First-principles data

| compound | space group | system | method | remark | density of states within about 0.4 eV of the Fermi energy [states/eV per atom] |
|---|---|---|---|---|---|
| Ta<sub>5</sub>Ba<sub>2</sub>O<sub>9</sub> | #123 | S incorporated on the O sublattice (SO) (site 1 of 4), 1 in 18 | TM | - | 0.204 |
| Ti<sub>3</sub>B<sub>2</sub> | #127 | - | MS1 | - | 0.917 |
| ordered Ta<sub>0.2</sub>Nb<sub>1.8</sub>C | #156 | B incorporated on the C sublattice (BC) (site 2 of 5), 6.67% B | GGA-PBEsol | - | 0.524 |
| Ir<sub>16</sub>SiO<sub>31</sub> | #146 | - | SG4 | - | 0.591 |
| Rh<sub>5</sub>Ir<sub>4</sub> | #139 | neutral Rh antisite on the Ir site (RhIr), 27-atom cell | HSE12 | - | 0.748 |
| Zr3Pt4Si4 | C2/m | Ga substituting for Si (next to 6 Pt and 3 Zr), 1 in 12 | GGA-PBEsol | doubtful: it relaxed to a cell whose proportions differ from the given one's by over 8% | 0.352 |
| AlIn<sub>5</sub>As<sub>6</sub> | #2 | - | GGA-PBEsol | - | 0.494 |
| orthorhombic TiLaO<sub>3</sub> | - | Bi incorporated on the Ti sublattice (BiTi), 1 in 8 | HSE | - | 0.275 |